First-principles data

## AlIO$_{25}$Ta$_{8}$ in I$\bar{4}$, No. 82
a calculation of effective masses (r²SCAN on HSE06's structure, without spin-orbit coupling) results
electrons' distance to the next band at their edge: 2.40 eV
holes' least distance to the next band, among the states near their edge: 0.00 eV
hole mass in the lightest direction: 2.45 mₑ
hole mass in the heaviest direction: 3.73 mₑ
distance from the holes' edge to the other spin's: 0.00 eV
holes' distance to the next band at their edge: 0.20 eV

## Ag$_{2}$GeMgS$_{4}$ in I$\bar{4}$2m, No. 121
r2SCAN results
electrons' distance to the next band at their edge: 1.93 eV
holes' least distance to the next band, among the states near their edge: 0.00 eV
hole mass in the lightest direction: 1.05 mₑ
hole mass in the heaviest direction: 1.50 mₑ
distance from the holes' edge to the other spin's: 0.00 eV
holes' distance to the next band at their edge: 0.00 eV